crystal & symmetry & method & single-crystal elastic constant C44 [GPa] & single-crystal elastic constant C55 [GPa] & single-crystal elastic constant C66 [GPa] & single-crystal elastic constant C14 [GPa] & single-crystal elastic constant C15 [GPa] & single-crystal elastic constant C16 [GPa] \\
\hline
triclinic As$_2$CsH$_2$O$_8$Sc & P-1, #2 & r2SCAN meta-GGA & 28.7 & 20.8 & 22.7 & 4.3 & 2.0 & 2.8 \\